Simulation summary

Crystal  Space group  System  Functional  Mean initial-state estimate of the O 1s binding energy [eV]  Range of the initial-state estimates of O 1s over the sites [eV]
Rb2KO(NO2)  I4cm  element: O  r2SCAN, initial state alone  529.47  5.53